Computed values

AgNiS₄ in P2/c, no. 13, neutral Ni-on-Ag antisite, 24-atom supercell; AM05; density of states within about 0.4 eV of the Fermi level: 0.498 states/eV per atom
SnPt2Se6 in P-31m, sheet, 1 layer; r²SCAN+D3(BJ) (remark: doubtful); hole mass (harmonic mean over directions): 0.697 m_e
AlB2-type MgB2 in P6/mmm, C substituting for B, 1 in 48; r²SCAN+rVV10; density of states within about 0.4 eV of the Fermi level: 0.205 states/eV per atom
Ga₃In₅Se₈ in Pm, no. 6, neutral missing Ga atom (site 1 of 3), 32-atom cell, chemical potentials of the pure elements; r²SCAN+D3(BJ); defect formation energy: 2.53 eV
AgRb₂Cl₇(010) in C2/m, no. 12, 13.7-Å-thick slab; HSE06; mean distance to the nearest neighbour: 2.504 Å; distance between the film's outermost nuclei: 13.72 Å; shortest distance between two atoms: 2.279 Å
GaPdCoTi in I-4m2, no. 119, Zn replacing Ga, 1-in-8 replacement; BEEF-vdW (remark: doubtful: it includes the strain energy of another functional's geometry); substitution energy: 0.34 eV
TaCsP₂O₈ in C2/m, no. 12, Si replacing P, 1-in-6 replacement; DD-RSH-CAM (remark: doubtful); computed widest gap near the Fermi level: 6.095 eV
InGa3AlP5 in Cm, (010) surface, 5.9 Å film; PBEsol; ionization energy: 5.47 eV
ZnTlCl₃ in C2/m, no. 12, neutral missing Tl atom, 30-atom supercell; B3PW91; computed widest gap near the Fermi level: 4.009 eV; computed gap between filled and empty levels: 1.249 eV; net spin moment of the cell: 1 μB; largest spin moment on one atom: 0.327 μB
Fe₉ZrHf₂ in R-3m, no. 166, neutral missing Fe atom (site 2 of 3), 36-atom supercell; PBEsol; mean outward shift of the defect site's first shell of neighbours: -0.075 Å; largest shift of a host atom: 0.147 Å
Al₂Ir₃Mn in P-3m1, no. 164, Ge replacing Al, 1-in-12 replacement; HSE06; density of states within about 0.4 eV of the Fermi level: 0.190 states/eV per atom; spin polarisation near the Fermi level: 36.53 %; largest spin moment on one atom: 4.152 μB
NbZrHf₆N₈ in Cm, no. 8; r2SCAN; density of states within about 0.4 eV of the Fermi level: 0.313 states/eV per atom